{"compound": "ZnMgRu2Cr", "space_group": "Pmmn", "system": "+1.5% isotropic strain within the (100) plane", "method": "SevenNet-0 (machine-learned potential)", "volume [Å³ per atom]": 14.2}
{"compound": "quaternary Heusler SnCoRhMn", "method": "TPSS", "volume [Å³ per atom]": 14.3}
{"compound": "BiGaNb6", "space_group": "Pm-3", "method": "N12", "volume [Å³ per atom]": 17.9}
{"compound": "cubic AlLiK2H6", "method": "r²SCAN", "volume [Å³ per atom]": 11.7}